First-principles data

formula; space group; case; functional; remark; result
MgBiS2Br; -; (100) film, about 13 Å thick (on the ordered crystal's own axes), with La for the outermost Bi; PBEsol; -; "mean distance to the nearest neighbour 2.561 Å; height between the outermost atoms 10.84 Å; distance from a replaced site to the nearest atom of the rest of the film 2.592 Å"
tetragonal Rb₂CdF₂Cl₂; #139; -; PBEsol; -; energy of formation -2.1 eV per atom
InGaTe; P3m1; -; TM; doubtful: it includes the strain energy of another functional's geometry; energy of formation -0.1 eV per atom
NbRuAl2; P4/mmm; -; PBEsol; -; "elastic constant C33 245.8 GPa; elastic constant C44 122.2 GPa; Poisson's ratio (Hill average) 0.266"
LuBiO4; P2/c; -; HSE06; doubtful; volume 13 Å³ per atom
Ti₅Ru₆As; -; (001)-oriented film, approximately 13 Å thick, indexed in the ordered unit cell, with Hf on the outermost Ti sites; SG4; -; density of states within about 0.2 eV of the Fermi level 0.575 states/eV per atom
orthorhombic Zr₃GaSe; #63; -; r²SCAN; -; elastic Debye temperature 295.3 K
trigonal Ca₃Cu₂Zn₂Sb₄; #164; Ga incorporated on the Zn sublattice (GaZn), 1/6 substitution; PBEsol; -; density of states within about 0.4 eV of the Fermi level 0.193 states/eV per atom
orthorhombic K₂Pd₃Te₄; #69; -; MACE-MPA-0 (machine-learned potential); -; bulk modulus 19 GPa
tetragonal Sr₂RuCoSi₂; #115; -; PET-OMat-S (machine-learned potential); -; volume 24 Å³ per atom
orthorhombic K₂CuP; #63; Ni incorporated on the Cu sublattice (NiCu), 1/8 substitution; PET-OMat-S (machine-learned potential); -; substitution energy 0.4 eV
MgCoZn12; C2/m; neutral Zn vacancy (site 2 of 4), 28-atom cell, from the pure elements; OFR2; doubtful: it includes the strain energy of another functional's geometry; defect formation energy 0.4 eV